Simulation summary

crystal  space group  system  theory  remark  result
FeNiGe  P63/mmc, no. 194  -  LDA (VWN)  -  computed VBM–CBM gap 0.0 eV
Ba2ZnTeO6  Fm-3m, no. 225  -  r2SCAN meta-GGA  -  electron effective mass 0.24 m_0
Al2Au  Fm-3m, no. 225  at the lattice parameters of Al2Cu  DFT (PBEsol)  -  density of states within about 0.2 eV of the Fermi energy 0.280 states/eV per atom; ⟨vF⟩ 11.00 10⁵ m/s; GH 45.21 GPa; Hill-averaged Young's modulus 126.5 GPa; elastic stiffness constant C11 253.7 GPa; elastic stiffness constant C12 187.7 GPa
Al4MgZnO8  F-43m  +1% biaxial strain in the (111) plane  DFT-LDA  -  computed VBM–CBM gap 4.0 eV
ordered WSe0.5Te1.5  -  free-standing 2D crystal  PW91  doubtful  IP 4.9 eV
Gd2TiN3  Immm, no. 71  -2% isotropic strain within the (100) plane  DFT (PBEsol)  -  density of states within about 0.2 eV of the Fermi energy 0.286 states/eV per atom; spin polarization near the Fermi level -27.74 %; highest spin moment of any atom 6.746 μ_B; strain energy 13.37 meV per atom; ⟨σ∥⟩ (tension positive) -8.409 GPa
ZnSO4  Pnma, no. 62  uniaxial [010] strain of -1.6%  HSE06@PBE  doubtful: the cell may not be fully relaxed  computed lowest direct band-gap energy E_dir 6.268 eV
Ba2PbSnO6  P4/mmm, no. 123  -  r2SCAN meta-GGA  -  cell volume per atom 15 Å³ per atom
InNaO  P4/mmm  +2% biaxial strain in the (001) plane  DFT (PBEsol)  -  density of states within about 0.2 eV of the Fermi energy 0.220 states/eV per atom; ⟨vF⟩ 5.624 10⁵ m/s; strain energy 3.186 meV per atom; ⟨σ∥⟩ (tension positive) 1.622 GPa
VNbO4  Pc, no. 7  -  DFT (PBEsol)  -  formation energy -2.6 eV/atom
HfZrN2  P4/mmm  +1.6% biaxial strain in the (001) plane  PET-MAD-S 1.6 (machine-learned potential)  -  strain energy 9.921 meV per atom; ⟨σ∥⟩ (tension positive) 8.015 GPa
Sb2S3  -  free-standing 2D crystal, in-plane strain: +1%, biaxial  PET-OMat-S (machine-learned potential)  without LO-TO splitting  highest-frequency Γ mode without LO–TO splitting 269 1/cm
ordered Sr0.5Ba0.5F2  P4/mmm, no. 123  -  DFT (PBEsol)  -  computed VBM–CBM gap 6.5 eV
YScInN3  I4mm  -1% biaxial strain in the (100) plane  DFT (PBE)  -  lowest optical-branch frequency at the BZ center (negative for an imaginary mode) 90.90 1/cm
InGa3Al2N6  P3m1, no. 156  -0.75% isotropic strain within the (0001) plane  DFT (PBEsol)  -  electron effective mass 0.21 m_0
AlBi2FeO6  C2/m, no. 12  -  vdW-DF-cx  -  cell volume per atom 11 Å³ per atom
ordered Zn0.25Cd0.75Te  P-43m, no. 215  -  WC  -  Poisson's ratio νH in the Hill approximation 0.366; longitudinal wave speed cL in a polycrystal 3.310 km s⁻¹; S-wave velocity of the polycrystalline material 1.521 km s⁻¹; ΘD (elastic) 159.2 K
PbGe2SiO8  P2, no. 3  -  DFT (PBE)  -  cell volume per atom 10 Å³ per atom
Mg2ZnO3  I4/mmm, no. 139  -0.75% isotropic strain within the (001) plane  DFT-LDA  -  cell volume per atom 9 Å³ per atom
ordered Sc0.5In0.5N  Pmn21, no. 31  uniaxial [001] strain of +2.4%  GW (G0W0 from PBE)  -  computed VBM–CBM gap 2.2 eV
ordered Ge2.5Si0.5C  R3m, no. 160  ε_biax = +2% in the (0001) plane, all other strains zero  DFT (PBE)  -  strain energy 8.637 meV per atom; ⟨σ∥⟩ (tension positive) 3.849 GPa
Nb2CuAl  Pmmm, no. 47  -  WC  -  density of states within about 0.2 eV of the Fermi energy 0.654 states/eV per atom; ⟨vF⟩ 3.832 10⁵ m/s
ScTaO4  P-4m2  at 5 GPa  DFT-LDA  -  unit-cell edge length a 3.428 angstrom; c 5.017 angstrom; density ρ 8.165 g/cc; volume change -2.204 %
Ca2TiVO6  P4/mmm, no. 123  -  r2SCAN meta-GGA  doubtful  total magnetic moment per atom 0.1 Bohr magnetons per atom